Q: What does HSE give for the fluorine interstitial complexed with a lutetium dopant on a hafnium site in monoclinic hafnium oxide (remark: Lu_Hf–F_i can rearrange into a lower defect)?
A: The total magnetic moment in charge state -2 is 0 μB.